Crystal	Case	Functional	Remark	Reaction energy of the ligand's uptake [eV]
ZnF2(110) facet	reaction Zn(OCH3)* + F* + Si(CH3)3(OCH3)(g) → Zn(OCH3)2* + SiF(CH3)3(g) at a top Zn atom (originally bonded to 5 F), in-plane supercell area: 1.65 nm2	RPBE//r2SCAN+rVV10	not checked against measurements	-0.13
fluorinated bixbyite In2O3(111), with 3.4 F per nm²	reaction In* + F* + Hacac(g) → In(acac)* + HF(g) at a top In atom (originally bonded to 3 O and 3 F), 1.78 nm² cell	ωB97M-V//r2SCAN+rVV10	not checked against measurements; a state may be metastable	-0.42
clean α-Fe2O3(01-12) surface	reaction Fe* + Hacac(g) → Fe(acac)* + H* (on O) at a top Fe atom (originally bonded to 5 O), in-plane supercell area: 1.35 nm2	ωB97M-V//r2SCAN+rVV10	not checked against measurements	-2.49
clean β-Ga2O3(010)	reaction Ga(OCH3)2* + CH3OH(g) → Ga(OCH3)3* + H* (on O) at a top Ga atom (originally bonded to 3 O), in-plane supercell area: 1.37 nm2	r2SCAN+rVV10	not checked against measurements; the surface is metastable, as it has a lower form	-1.44
fluorinated alpha-Al2O3(0001), 10.2 F/nm²	reaction Al(Me2amd)* + F* + H(Me2amd)(g) → Al(Me2amd)2* + HF(g) (Me2amd = N,N'-dimethylacetamidinate) at a top Al atom (originally bonded to 3 F and 3 O), on a reconstructed surface, cell area 1.37 nm²	ωB97M-V//r2SCAN+rVV10	not checked against measurements; the starting site has a lower form; the surface has many rebuilt forms, and lower ones may exist	-0.45
GaF3(01-12) at its sixfold site	reaction GaCl2* + F* + HCl(g) → GaCl3* + HF(g) at a top Ga atom (originally bonded to 6 F), 2.01 nm² cell	HSE06-D3(BJ)//r2SCAN+rVV10	not checked against measurements; a state may be metastable	0.45
glassy AlOF	reaction Al* + F* + SiBr4(g) → AlBr* + SiFBr3(g) at a top Al atom (originally bonded to 4 F and 2 O), on a reconstructed surface, cell area 1.39 nm²	rev-vdW-DF2//r2SCAN+rVV10	not checked against measurements; one site of one small amorphous model	-0.22
NiCl2(10-14) facet	reaction NiH* + Cl* + H2(g) → NiH2* + HCl(g) at a top Ni atom (originally bonded to 5 Cl), in-plane supercell area: 1.44 nm2	rev-vdW-DF2//r2SCAN+rVV10	not checked against measurements; a state may be metastable; includes a rearrangement of the surface; its electronic state is in doubt	0.45
MnCl2(10-14) facet	reaction Mn* + CO(g) → Mn(CO)* at a top Mn atom (originally bonded to 5 Cl), in-plane supercell area: 1.58 nm2	HSE06-D3(BJ)//r2SCAN+rVV10	not checked against measurements	-0.37
chlorinated monoclinic HfO2(-111) surface at a Cl coverage of 9.2 nm⁻²	reaction Hf(THF)* + THF(g) → Hf(THF)2* at a top Hf atom (originally bonded to 4 O and 3 Cl), in-plane supercell area: 1.31 nm2	rev-vdW-DF2//r2SCAN+rVV10	not checked against measurements; a state may be metastable; crowded by its periodic images; includes the strain of a crowded layer; may include a rearrangement of the surface	-0.73
bare anatase TiO2(101)	reaction Ti(acac)* + Hacac(g) → Ti(acac)2* + H* (on O) at a top Ti atom (originally bonded to 5 O), 1.55 nm² cell	ωB97M-V//r2SCAN+rVV10	not checked against measurements; a state may be metastable	-1.09
Ir(111) with a single adatom	reaction Ir* + HCOOH(g) → Ir(HCOO)* + 0.5 H2(g) at the added Ir atom (originally bonded to 3 Ir), in-plane supercell area: 1.59 nm2	RPBE//r2SCAN+rVV10	not checked against measurements; its electronic state is in doubt	-0.68
glassy AlF3	reaction Al* + F* + Zn(C2H5)2(g) → Al(C2H5)* + ZnF(C2H5)(g) at a top Al atom (originally bonded to 5 F), in-plane supercell area: 1.39 nm2	RPBE//r2SCAN+rVV10	not checked against measurements; one site of one small amorphous model	0.67
(100)-oriented β-ZrF4 surface	reaction ZrCl2* + F* + HCl(g) → ZrCl3* + HF(g) at a top Zr atom (originally bonded to 6 F), in-plane supercell area: 1.54 nm2	RPBE//r2SCAN+rVV10	not checked against measurements; a state may be metastable	0.79
rutile SnO2(110) fluorinated to a coverage of 9.3 F atoms/nm²	reaction Sn* + F* + SiCl4(g) → SnCl* + SiFCl3(g) at a top Sn atom (originally bonded to 5 O and 1 F), in-plane supercell area: 1.29 nm2	RPBE//r2SCAN+rVV10	not checked against measurements; sensitive to the slab's thickness	-0.54
MgCl2(10-14) facet	reaction Mg* + CO(g) → Mg(CO)* at a top Mg atom (originally bonded to 5 Cl), in-plane supercell area: 1.56 nm2	ωB97M-V//r2SCAN+rVV10	not checked against measurements	-0.39
F-covered monoclinic ZrO2(-111), 18.0 F atoms/nm²	reaction ZrH3* + F* + SiH4(g) → ZrH4* + SiH3F(g) at a top Zr atom (originally bonded to already come out onto the surface, 6.4 Å from its site, and has 6 F), on a reconstructed surface, cell area 1.33 nm²	HSE06-D3(BJ)//r2SCAN+rVV10	not checked against measurements; includes a rearrangement of the surface; the surface has many rebuilt forms, and lower ones may exist; the surface is metastable, as it has a lower form	0.91
LaF3(0001)	reaction La* + F* + SiCl4(g) → LaCl* + SiFCl3(g) at a top La atom (originally bonded to 9 F), 1.33 nm² cell	r2SCAN+rVV10	not checked against measurements	-0.70
(-111)-oriented β-ZrF4 surface	reaction Zr(OCH3)* + F* + Si(CH3)3(OCH3)(g) → Zr(OCH3)2* + SiF(CH3)3(g) at a top Zr atom (originally bonded to 6 F), in-plane supercell area: 1.80 nm2	ωB97M-V//r2SCAN+rVV10	not checked against measurements	-0.23
α-cristobalite SiO2(101) with 4.9 × 10¹⁴ F atoms per cm²	reaction Si* + F* + HBr(g) → SiBr* + HF(g) at a top Si atom (originally bonded to 3 O and 1 F), in-plane supercell area: 1.63 nm2	rev-vdW-DF2//r2SCAN+rVV10	not checked against measurements	0.55
glassy HfF4	reaction HfBr3* + F* + SiBr4(g) → HfBr4* + SiFBr3(g) at a top Hf atom (originally bonded to 6 F), in-plane supercell area: 1.39 nm2	r2SCAN+rVV10	not checked against measurements; a state may be metastable; one site of one small amorphous model	0.36
MgF2(110) facet	reaction Mg* + F* + Si(CH3)3(OCH3)(g) → Mg(OCH3)* + SiF(CH3)3(g) at a top Mg atom (originally bonded to 5 F), in-plane supercell area: 1.58 nm2	RPBE//r2SCAN+rVV10	not checked against measurements	0.32
YF3(010) facet	reaction YH* + F* + SiH4(g) → YH2* + SiH3F(g) at a top Y atom (originally bonded to 8 F), in-plane supercell area: 1.66 nm2	ωB97M-V//r2SCAN+rVV10	not checked against measurements	1.26
ScF3(100) at its fivefold site	reaction ScCl2* + F* + SiCl4(g) → ScCl3* + SiFCl3(g) at a top Sc atom (originally bonded to 5 F), in-plane supercell area: 1.62 nm2	HSE06-D3(BJ)//r2SCAN+rVV10	not checked against measurements; a state may be metastable	-0.11
(100)-oriented δ-ZnCl2 surface	reaction Zn* + pyridine(g) → Zn(py)* (py = pyridine) at a top Zn atom (originally bonded to 4 Cl), in-plane supercell area: 1.82 nm2	ωB97M-V//r2SCAN+rVV10	not checked against measurements	-0.90
CuCl(110)	reaction Cu(CNCH3)* + CNCH3(g) → Cu(CNCH3)2* at a top Cu atom (originally bonded to 3 Cl), 1.60 nm² cell	r2SCAN+rVV10	not checked against measurements; the whole slab distorted, so it may not be the real surface	-1.34
InF3(01-12) facet	reaction In* + F* + HI(g) → InI* + HF(g) at a top In atom (originally bonded to 6 F), in-plane supercell area: 1.17 nm2	HSE06-D3(BJ)//r2SCAN+rVV10	not checked against measurements	-0.82
fluorine-passivated wurtzite ZnO(10-10) with 11.9 fluorine atoms per nm²	reaction Zn* + F* + SiI4(g) → ZnI* + SiFI3(g) at a top Zn atom (originally bonded to 4 F and 1 O), in-plane supercell area: 1.34 nm2	ωB97M-V//r2SCAN+rVV10	not checked against measurements; the surface is metastable, as it has a lower form	-1.45
bare CuO(111)	reaction Cu(acac)* + Hacac(g) → Cu(acac)2* + H* (on O) at a top Cu atom (originally bonded to 3 O), 1.39 nm² cell	RPBE//r2SCAN+rVV10	not checked against measurements; a state may be metastable; crowded by its periodic images; its electronic state is in doubt; r2SCAN+rVV10 distorts this crystal's cell	0.60
Ru(0001) with a single adatom	reaction Ru(hfac)* + Hhfac(g) → Ru(hfac)2* + 0.5 H2(g) at the added Ru atom (originally bonded to 3 Ru), in-plane supercell area: 1.57 nm2	RPBE//r2SCAN+rVV10	not checked against measurements; its electronic state is in doubt	-0.21